{"formula": "Ni2GaAl", "sg": "P-6m2, #187", "case": "spin-orbit: if heavy", "xc": "r²SCAN", "phonon-limited electrical resistivity at 300 K in the lowest-resistivity direction [uOhm cm]": 3.22, "electrical resistivity anisotropy ratio (max/min)": 7.70, "electrical resistivity due to phonon scattering at 77 K in the Ziman approximation, using r2SCAN with any correction for spin-orbit interaction [uOhm cm]": 0.87, "d ln ρ_e-ph/dT at T = 300 K (r2SCAN, SOC-corrected where applicable) [% per K]": 0.384, "τ_Drude (300 K, r2SCAN, SOC-corrected where applicable) [fs]": 22.5, "plasma energy ħω_p calculated with r2SCAN, including any SOC shift [eV]": 5.33}
{"formula": "CsHf2Zr4Si3Te6", "sg": "C2/m", "xc": "r²SCAN", "cell volume per atom [Å^3/atom]": 31.9}
{"formula": "Ti3BeB5", "sg": "Pmma, #51", "xc": "r²SCAN", "theoretical density [g/cm3]": 4.30, "energy relative to competing phases [meV per atom]": 22, "cohesive energy [eV per atom]": 6.37, "electronic DOS g(E_F) [per eV per atom]": 0.22}
{"formula": "NdBiBr", "sg": "P4/nmm", "xc": "r2SCAN+rVV10", "spin polarization of the current (negative for minority spin) [%]": 0.00, "root mean square Fermi velocity [10⁵ m/s]": 6.56, "minimum plasma frequency over all directions [eV]": 1.09, "electron mean free path–resistivity product λρ_0 [10⁻¹⁶ Ω m²]": 22.9, "resistivity times electron mean free path along the axis where the product is smallest [10⁻¹⁶ Ω m²]": 16.2, "resistivity–mean free path product along the least favorable axis [10⁻¹⁶ Ω m²]": 139.5}
{"formula": "Sc2AsS", "sg": "I41/amd, #141", "case": "start: r²SCAN", "xc": "G0W0@r2SCAN", "G0W0 electron lifetime at 2 eV [fs]": 2.9, "electron inelastic mean free path λ at 2 eV in the G0W0 approximation [nm]": 0.6, "hot-hole lifetime at 2 eV (G0W0) [fs]": 13.5, "inelastic mean free path (IMFP) of 2 eV holes from G₀W₀ [nm]": 6.1, "electron inelastic mean free path λ at 5 eV in the G0W0 approximation [nm]": 0.6}
{"formula": "NaAg3In4S8", "sg": "R-3m", "case": "(11-26) surface", "xc": "r²SCAN", "remark": "perhaps lowered by a distortion", "γ_surf [J/m^2]": 0.46}
{"formula": "TaNb5Sn2", "sg": "P-4m2", "xc": "phonons alone in r2SCAN, at 300 K", "electron λ_mfp (300 K, r2SCAN) [nm]": 0.9}
{"formula": "ZnSb2O6", "sg": "P42/mnm, #136", "xc": "AMSET (r2SCAN's bands fitted to HSE06's, with spin-orbit coupling)", "POP share of the total electron scattering rate at 300 K (pure crystal) [%]": 95, "thermoelectric power factor (PF) anisotropy ratio, best/worst axis, with electron doping optimised for the best axis (AMSET, T = 300 K)": 1.2, "maximum n-type power factor along the best axis at 300 K (AMSET) [μW/(cm K²)]": 4.1, "electrical conductivity at an electron concentration of 10¹⁹ cm⁻³ and 300 K (AMSET) [S/cm]": 254, "AMSET carrier mobility at an n-type doping level of 10¹⁹ cm⁻³ and T = 300 K [cm²/Vs]": 159}
{"formula": "Tl2SiO3", "sg": "Cmc21", "xc": "r²SCAN", "G [GPa]": 15, "Young's modulus (Y) [GPa]": 36}
{"formula": "KTlIn2Se4", "sg": "I422, #97", "xc": "r2SCAN+rVV10", "theoretical density [g/cm3]": 5.90, "energy relative to competing phases [meV per atom]": -2, "cohesive energy [eV per atom]": 3.31}
{"formula": "Y5Ga2Pb13", "sg": "Pm, #6", "xc": "r²SCAN", "bulk modulus K [GPa]": 54}
{"formula": "GeAsTe3", "sg": "R3m, #160", "xc": "r2SCAN+rVV10", "magnetization M [μ_B/atom]": 0.00}
{"formula": "ScRh3B", "sg": "Pm-3m", "xc": "r²SCAN", "theoretical band-gap energy [eV]": 0.00}
{"formula": "CsV4S8", "sg": "C2", "xc": "r2SCAN, without spin-orbit coupling, over all directions", "effective mass of electrons [mₑ]": 2.28}
{"formula": "Cu2Se", "sg": "P21/c, #14", "case": "wavelength: 980, thickness: 1500, diameter: 20, bias: 2, gap: HSE06, bands: hse06", "xc": "a photodiode's simulation (drift-diffusion, with HSE06's gap and carriers and r2SCAN+rVV10's spectrum)", "PD bandwidth [GHz]": 5.23, "QE (λ = 980 nm) [%]": 97, "bandwidth-efficiency product [GHz]": 5.06, "saturation current density J_sat [A/cm²]": 695.8}
{"formula": "chalcopyrite CdSiP2", "xc": "r²SCAN", "magnetization M [μ_B/atom]": 0.00}
{"formula": "ZrNb5", "sg": "P4/mmm, #123", "xc": "r²SCAN", "cell volume per atom [Å^3/atom]": 18.9}
{"formula": "Al6TeO12", "sg": "C2/m", "xc": "r²SCAN", "κ_ph,a (300 K, r2SCAN BTE) [W/mK]": 12.29, "phonon thermal conductivity along b at 300 K from r²SCAN Boltzmann transport calculations [W/mK]": 15.27, "lattice thermal conductivity along [001] at 300 K obtained by solving the BTE with r2SCAN force constants [W/mK]": 10.05, "thermal-conductivity-weighted median phonon mean free path at 300 K from r2SCAN BTE calculations [nm]": 80.8, "isotropic average of the lattice thermal conductivity tensor at 300 K without isotopic disorder (phonon Boltzmann equation, r2SCAN meta-GGA) [W/mK]": 12.38, "relative weight of four-phonon processes in the scattering of heat-conducting phonons at 300 K (r2SCAN Boltzmann transport) [%]": 2.0}
{"formula": "Sr2Rh (110)", "sg": "I4/mcm, #140", "xc": "r²SCAN", "work function Φ [eV]": 2.55}
{"formula": "Tl2Sr2Pb2Mg3Ge4S16", "sg": "I-42d", "case": "temperature: 300, mass of: Tl, mass: 39.1", "xc": "Boltzmann equation in r2SCAN, with Tl's mass set to 39.1", "share of κ_lat due to interband phonon tunnelling at 300 K (r2SCAN, Boltzmann equation, mass substitution on one element) [%]": 52.38, "4-phonon to total scattering rate ratio τ_4ph⁻¹/τ_tot⁻¹ for heat-carrying modes with one element's mass rescaled (phonon BTE, r2SCAN, 300 K) [%]": 17.3, "mean free path above which phonons carry half of the heat at 300 K (Boltzmann transport equation, r²SCAN, altered mass for one element) [nm]": 30.9, "a-axis lattice thermal conductivity κ_lat at 300 K with mass substitution on one element (r2SCAN, phonon BTE) [W/mK]": 0.55, "phonon thermal conductivity along the b axis at T = 300 K from r²SCAN Boltzmann transport calculations with the mass of one atomic species modified [W/mK]": 0.55, "c-axis lattice thermal conductivity at 300 K from the Boltzmann transport equation in r2SCAN with the atomic mass of one element altered [W/mK]": 0.50}
{"formula": "Sr21Nd6O26", "sg": "I4/mmm", "xc": "r²SCAN", "minimum plasma energy over polarizations [eV]": 2.12, "ratio of the two largest principal plasma energies (smaller/larger)": 1, "solar-weighted absorptance of a planar surface [%]": 59, "visible light transmission (VLT) at 200 nm film thickness [%]": 10, "plasmonic FOM (−Re ε/Im ε) at 555 nm": 0.00, "reflectance at 555 nm [%]": 8}
{"formula": "AgAlSi2AsP3", "sg": "P1, #1", "xc": "r²SCAN", "theoretical density [g/cm3]": 3.69, "energy relative to competing phases [meV per atom]": 12, "cohesive energy [eV per atom]": 3.88}
{"formula": "CoNi2Ga7 (321)", "sg": "I4/mmm, #139", "case": "spin polarization neglected", "xc": "r²SCAN", "work function Φ [eV]": 4.31}
{"formula": "GaTh3N5", "sg": "P4/ncc", "xc": "r2SCANh", "heat of formation [eV per atom]": -1.55}